DFT results

With r2SCAN, we obtain for the (010) surface of CuInSeS in Cc an ionization energy of 5.13 eV.